Computed values

Crystal & Functional & Remark & Result \\
\hline
an O vacancy in amorphous In-Ga-Zn oxide (In:Ga:Zn = 3:2:1) & HISS & a learned potential made the glass; not checked against measurements & sample-to-sample standard deviation of the +2/0 charge-state transition level, between the ground-state sites of each charge 0.18 eV \\
interstitial hydrogen in amorphous Ga₂O₃ & DFT (r2SCAN) & a learned potential made the glass; not checked against measurements; the RPA puts such levels lower in energy & std. dev. over samples of the (+1/-1) CTL (lowest-energy site per charge state, hydride sites only at charge -1) 0.19 eV; sample-to-sample standard deviation of the +1/-1 charge-state transition level, between the ground-state sites of each charge 0.15 eV \\